Calculations on gaseous [In(NMe2)3]2 with PBE0-D3(BJ) yield a shortest In-N distance (centre to ligand) of 2.045 Å, a longest In-N distance (centre to ligand) of 2.219 Å, an intrinsic atomic orbital charge on the central In of 1.04 e, a Bader charge on the central In of 1.66 e and a distance between the two central atoms of 3.226 Å.